Task: estimate the AM05 result for CO<sub>2</sub> in P6<sub>2</sub>22, #180 (pressure: 3 GPa) (remark: doubtful).
Answer: harmonic average of the effective mass of holes over crystal directions 1.724 m0